{"compound": "bare (0001)-oriented cobalt surface", "system": "surface Co atom (bonded to 9 Co, and to C of the adsorbate; 0.1 Å above the adsorbate-free surface's top heavy atom; one of 2 alike) beside reacted RuCp2 (split into C10H9Ru (on Co) and H (on Co)), coverage 1.19 per nm²", "method": "r2SCAN ΔSCF on r2SCAN+rVV10 geometries", "remark": "its lab check passed, but had no case like this; its calibration, in a metal, may not carry over; other products may be lower; about the mean of a spin-split line", "Fermi-referenced Co 2p3/2 XPS binding energy calibrated to a single measured peak [eV]": 778.27}